{"formula": "a-InGaZnO (In:Ga:Zn = 2:3:1)", "case": "O atom (bonded to 3 In and 1 Zn; 3.35 Å from the defect) at an O vacancy (charge 0; the missing O was bonded to 2 In, 1 Ga and 1 Zn; nearest metals Zn at 1.4 Å, In at 1.8 Å, In at 2.3 Å, Ga at 2.7 Å and Ga at 3.8 Å)", "xc": "HSE06 on r2SCAN geometries", "remark": "such values missed their lab check; a learned potential made the glass", "C_Q(¹⁷O) [MHz]": 1.46}